DFT results

We ran GFN1-xTB (tight binding) on PtS₂ (space group P3̄m1) and found that its lowest optical phonon frequency at Γ (imaginary shown as negative) is -254.2 cm⁻¹.
We ran LDA on phoenicochroite (CrPb₂O₅) (+0.8% uniaxial strain along [100]) and found that its energy difference ΔE with respect to the unstrained lattice is 0.239 meV/atom and its longitudinal stress in uniaxial tension (+) or compression (−) is 0.625 GPa.
We ran r2SCAN on MnIn2O4 (space group Fd-3m) (+1.5% biaxial strain in the (001) plane) and found that its largest local spin magnetic moment μ_spin is 4.103 μB, its energy difference ΔE with respect to the unstrained lattice is 3.327 meV/atom and its mean in-plane stress (negative in compression) is 2.670 GPa.
When W₂S₃Se (space group P6̄m2) (P-6m2 order with 20% unlike pairs) is calculated with r2SCAN (remark: doubtful: it includes the strain energy of another functional's geometry), the energy relative to the ordered P3m1 structure is 0.712 meV/atom.
When RuPdNi2Si2Ge2 (space group Pm) is calculated with PBEsol, the ρ is 8.076 g/cm³, the average nearest-neighbour interatomic distance is 2.355 Å, the a is 5.519 Å, the cell parameter along the b axis is 3.150 Å, the unit-cell edge length c is 6.226 Å and the cell angle beta (conventional cell) is 90.72 deg.
When LaYLu₂O₆ (space group P4/mmm) is calculated with MACE-MPA-0 (machine-learned potential), the ΔE_f is -3.23 eV atom⁻¹.
In experiments on SiC (hexagonal, P63mc), the Vickers hardness is 2500 kgf/mm² (load 50-1000 g). In experiments on SiC (phase not stated), the longitudinal speed of sound is 13.06 km/s and the transverse speed of sound is 7.27 km/s. In experiments on SiC (α (mainly 6H), P63mc), the Poisson's ratio is 0.16 (ceramic, pressureless sintered with B, residual graphite, density 3.163 g/cm3, ultrasonic wave speeds). When 2H-SiC (space group P63mc) (started as wurtzite) is calculated with MEAM (force field), the C44 is 104.0 GPa, the total-energy difference E − E_P63mc is 2.56 meV/atom, the Poisson's ratio (Voigt–Reuss–Hill average) is 0.238, the Vickers hardness predicted by an empirical model is 21.96 GPa, the longitudinal sound speed in the polycrystalline material is 11.47 km/s and the polycrystalline transverse sound velocity is 6.724 km/s.
In experiments on unstrained HfO2 (monoclinic, P21/c), the band gap is 6.0 eV (approximate). When rutile HfO₂ (+3% uniaxial strain along [110], other dimensions held) is calculated with PBEsol, the computed energy gap is 3.79 eV.
When KNaFeF4 (space group I4mm) (-2% uniaxial strain along [001]) is calculated with PBEsol, the largest local spin magnetic moment μ_spin is 3.216 μB, the energy difference ΔE with respect to the unstrained lattice is 1.477 meV/atom and the longitudinal stress in uniaxial tension (+) or compression (−) is -1.628 GPa.
We ran PBE0@PBE on Cd₂SeTe (space group Cm) and found that its computed energy gap is 1.92 eV.
When YCd₄SbO₄ (space group P4/mmm) is calculated with r2SCAN, the Voigt–Reuss–Hill shear modulus is 33.14 GPa, the Hill-averaged Young's modulus is 88.29 GPa, the C11 is 139.2 GPa, the C12 is 86.42 GPa and the C13 is 55.64 GPa.
We ran PBE on AlTaO₄ (space group Pbcn) (remark: doubtful) and found that its effective mass of electrons is 0.88 m_0.
When Sc₂InAl₃Mg₃O₁₂ (space group Cm) is calculated with HSEsol, the computed energy gap is 5.27 eV.
We ran MACE-MPA-0 (machine-learned potential) on Ge₃N₄ (space group I4̄3d) and found that its lowest optical phonon frequency at Γ (imaginary shown as negative) is 143.4 cm⁻¹.
When trigonal Se (space group P3221) (-3.6% biaxial strain in the (0001) plane) is calculated with r2SCAN+rVV10 (remark: doubtful: it relaxed to a cell whose proportions differ from the given one's by over 8%), the energy difference ΔE with respect to the unstrained lattice is 5.165 meV/atom and the mean in-plane stress (negative in compression) is -0.925 GPa.
When MgPbO₃ (space group R3c) is calculated with r2SCAN+rVV10, the computed smallest direct gap is 1.399 eV.
We ran PET-OMAD-S (machine-learned potential) on TaWMo₆ (space group Pm) and found that its atomic volume is 15.6 Å^3/atom.
When Pb2SnTiO6 (space group P21/c) (-1.5% biaxial strain in the (001) plane) is calculated with LDA, the computed smallest direct gap is 1.383 eV.
When Cs4SnTeS3 (space group Cc) is calculated with MACE-MPA-0 (machine-learned potential), the atomic volume is 46.2 Å^3/atom.
Experimentally, NaF (Fm-3m) has a formation enthalpy of -136 kcal/mol (rock-salt). When rock salt NaF (space group Fm3̄m) is calculated with PET-MAD-S 1.6 (machine-learned potential), the ΔE_f is -2.97 eV atom⁻¹.
As measured, SiO2 (amorphous) has an electron mass of 0.5 m_e (film, tunnelling effective mass, thermally grown thin oxide, Fowler-Nordheim tunnelling). We ran PBEsol on SiO₂ (space group C2/c) (-4.5% uniaxial strain along [010]) and found that its effective mass of electrons is 0.53 m_0.
We ran r2SCAN on RuAsSb (space group Pmn2₁) and found that its bulk modulus K is 143 GPa.
We ran SevenNet-l3i5+D3(BJ) (machine-learned potential) on Zn2PCl (space group P3m1) (remark: without LO-TO splitting) and found that its highest Γ-point phonon frequency is 351 cm⁻¹.
We ran r2SCAN on Li₂TaNbO₆ (space group C2) (-2.25% biaxial strain in the (001) plane, other dimensions held) and found that its energy difference ΔE with respect to the unstrained lattice is 11.72 meV/atom and its mean in-plane stress (negative in compression) is -7.255 GPa.